With r2SCAN meta-GGA, we obtain for Cs2Ge3Te5 [No. 12] an enthalpy of formation of -0.48 eV/atom.

Calculations on CsKSiH6 [No. 216] with SCAN (remark: doubtful: it includes the strain energy of another functional's geometry) yield an enthalpy of formation of -0.26 eV/atom.

Calculations on Au3Cu [No. 194] with r²SCAN-L (remark: doubtful: it includes the strain energy of another functional's geometry) yield an enthalpy of formation of 0.01 eV/atom. Experiment gives Au3Cu (phase not stated) a formation enthalpy of -16.1 kJ/mol (298 K).

With GGA-PBEsol, we obtain for GdY3Cu2O8 [No. 38] an enthalpy of formation of -2.75 eV/atom.

With r2SCAN meta-GGA, we obtain for Mn6Fe2Co3Ge [No. 38] (remark: doubtful: it includes the strain energy of another functional's geometry) an enthalpy of formation of -0.05 eV/atom.

Calculations on SbNbO4 [C2/c] with MACE-MPA-0 (machine-learned potential) yield an enthalpy of formation of -2.14 eV/atom.

With PET-OMAD-S (machine-learned potential), we obtain for Sc3Sn2Si3 [No. 189] an enthalpy of formation of -0.52 eV/atom.

With HSE06 hybrid DFT, we obtain for Mg2Pd5Al [Pbam] (remark: doubtful: it includes the strain energy of another functional's geometry) an enthalpy of formation of -0.93 eV/atom.

Calculations on Pd2TeSe6 [No. 162] with optPBE-vdW (remark: doubtful: it includes the strain energy of another functional's geometry) yield an enthalpy of formation of -0.14 eV/atom.

With MACE-MPA-0 (machine-learned potential), we obtain for Ti2NbCo4Ge4 [No. 71] an enthalpy of formation of -0.45 eV/atom.

With HSE06 hybrid DFT, we obtain for VMo2CrN4 [P3m1] (remark: doubtful: it includes the strain energy of another functional's geometry) an enthalpy of formation of -0.51 eV/atom.

With GGA-PBEsol, we obtain for Ca2Mn2CuNiAs4 [No. 24] an enthalpy of formation of -0.48 eV/atom.

With DFT-LDA, we obtain for RbSnTe2S [P-1] (remark: doubtful: it includes the strain energy of another functional's geometry) an enthalpy of formation of -0.54 eV/atom.

Calculations on Ga3Al2P3Sb2 [Imm2] with GGA-PBEsol yield an enthalpy of formation of -0.30 eV/atom.

Calculations on Hf2RuGe2 [No. 127] with r2SCAN meta-GGA yield an enthalpy of formation of -0.73 eV/atom.

Calculations on Sc4As3Te [No. 194] with r2SCAN meta-GGA yield an enthalpy of formation of -1.60 eV/atom.

With MS0, we obtain for ZrTi2N3 [P-62c] an enthalpy of formation of -1.44 eV/atom.

Calculations on RbK2PtO4 [No. 119] with BEEF-vdW (remark: doubtful: it includes the strain energy of another functional's geometry) yield an enthalpy of formation of -1.08 eV/atom.

Calculations on ScNiSi3 [No. 65] with r2SCAN meta-GGA yield an enthalpy of formation of -0.65 eV/atom.

Calculations on Mg2ZrRh [No. 99] with r2SCAN meta-GGA yield an enthalpy of formation of -0.39 eV/atom.

Calculations on Ir4Pt4Cu3Ni3 [No. 1] with HSE06 hybrid DFT (remark: doubtful: it includes the strain energy of another functional's geometry) yield an enthalpy of formation of 0.07 eV/atom.

With GGA-PBEsol, we obtain for FeCo3Ni3 [No. 160] an enthalpy of formation of 0.02 eV/atom.

With r²SCAN+D3(BJ), we obtain for Pd4TeSe3I8 [No. 8] an enthalpy of formation of -0.38 eV/atom.

With rVV10, we obtain for an ultrathin sheet of Hf2Zr2S5Te3 [No. 6] (1 monolayer) an enthalpy of formation of -1.26 eV/atom.

With r2SCAN meta-GGA, we obtain for Hf2NiSi2 [No. 127] an enthalpy of formation of -0.78 eV/atom.

With N12, we obtain for Sr4MnRe3Si4 [No. 121] (remark: not the ground state) an enthalpy of formation of -0.21 eV/atom.

Calculations on Mg4PdBi [No. 15] with TM (remark: doubtful: it includes the strain energy of another functional's geometry) yield an enthalpy of formation of -0.28 eV/atom.

With r2SCAN meta-GGA, we obtain for CaPbSn2Te2S2 [Imma] an enthalpy of formation of -0.74 eV/atom.

Calculations on Co3NiSe2S6 [No. 12] with r²SCAN+rVV10 yield an enthalpy of formation of -0.42 eV/atom.

Calculations on CeRuSn [No. 12] with DFT-LDA (remark: doubtful: it includes the strain energy of another functional's geometry) yield an enthalpy of formation of -0.55 eV/atom.

Calculations on an ultrathin sheet of Nb2Mo2O11 [No. 166] (1 monolayer) with r²SCAN+D3(BJ) yield an enthalpy of formation of -2.38 eV/atom.

With PET-OMat-S (machine-learned potential), we obtain for Cu3Al2Te6 [R3] an enthalpy of formation of -0.20 eV/atom.